1. alpha-tantalum hemicarbide: PBEsol refractive index at 589 nm 3.412, refractive index at 193 nm 2.178
2. Cu10AlSn (P-62m, No. 189): PBEsol (remark: doubtful) refractive index at 589 nm 1.232
3. Ag2HgPbS2Te2 (Aem2, No. 39): mBJ (remark: doubtful) refractive index at 589 nm 2.536
4. W5Mo7 (P2/m): r2SCAN (remark: doubtful: two programs disagree under PBEsol) refractive index at 589 nm 3.828, imaginary part of the refractive index at 589 nm 3.744, imaginary part of the refractive index at 193 nm 3.398
5. K2CuAuF6 (I4/mmm, No. 139): PBEsol refractive index at 589 nm 0.716, imaginary part of the refractive index at 589 nm 0.976, refractive index at 193 nm 1.497, imaginary part of the refractive index at 193 nm 0.316
6. Hf3Ta2WN6 (P3m1, No. 156): PBEsol refractive index at 589 nm 2.986, refractive index at 193 nm 2.638
7. LaSbS (P4/nmm): r2SCAN (remark: doubtful) refractive index at 589 nm 1.865, imaginary part of the refractive index at 589 nm 1.817
8. Ni4Rh5Zn (P4/mmm, No. 123): r2SCAN (remark: doubtful: two programs disagree under PBEsol) refractive index at 589 nm 2.189, imaginary part of the refractive index at 589 nm 4.734, imaginary part of the refractive index at 193 nm 1.834
9. MgAg3 (Pmmn, No. 59): PBEsol (remark: doubtful) refractive index at 589 nm 0.564
10. SnPtNi6 (P4/mmm, No. 123): PBEsol (remark: doubtful: two programs disagree under PBEsol) refractive index at 589 nm 2.206
11. SrCoHgGa2 (P4/mmm, No. 123): TM (remark: doubtful) refractive index at 589 nm 4.133
12. Ga6As3P2Sb (Cm, No. 8), uniaxial strain ε = +3% along [001]: r2SCAN+D3(BJ) (remark: doubtful) refractive index at 589 nm 4.040, imaginary part of the refractive index at 589 nm 1.373
13. WSn2O6 (P4_2/mnm, No. 136): HLE17 refractive index at 589 nm 1.312, refractive index at 193 nm 1.764, imaginary part of the refractive index at 193 nm 0.980
14. Ti2Fe2In (P4/mbm, No. 127): r2SCAN (remark: doubtful) refractive index at 589 nm 3.256, refractive index at 193 nm 1.320, imaginary part of the refractive index at 193 nm 2.329
15. Mg3IrO6 (R-3), +2% biaxial strain in the (0001) plane: r2SCAN refractive index at 589 nm 1.579, refractive index at 193 nm 2.067
16. InB3NP3 (Pm, No. 6): SOGGA (remark: doubtful) refractive index at 589 nm 3.410, imaginary part of the refractive index at 589 nm 1.589
17. Ti2Pt2In (P4/mbm, No. 127): LAK (remark: doubtful) refractive index at 589 nm 3.513
18. rutile-type ruthenium dioxide: PBEsol refractive index at 589 nm 0.687, refractive index at 193 nm 2.287
19. TiRuFeGe (F-43m, No. 216): r2SCAN (remark: doubtful: two programs disagree under PBEsol) refractive index at 589 nm 6.144, imaginary part of the refractive index at 193 nm 2.306
20. Sr3TiFe2O9 (P4/mmm): PBEsol refractive index at 589 nm 2.318, refractive index at 193 nm 1.530, imaginary part of the refractive index at 193 nm 0.595
21. TaMoN (P4/nmm, No. 129): PBEsol refractive index at 589 nm 3.529, refractive index at 193 nm 1.458
22. AlB2-type TiB2 (P6/mmm): MGGAC (remark: doubtful) refractive index at 589 nm 3.359
23. BiAlH6 (Fm-3m, No. 225): r2SCAN (remark: doubtful: two programs disagree under PBEsol) refractive index at 589 nm 4.385, imaginary part of the refractive index at 193 nm 1.159
24. ScTiRu6B (I-4m2, No. 119): PBEsol (remark: doubtful: two programs disagree under PBEsol) refractive index at 589 nm 3.683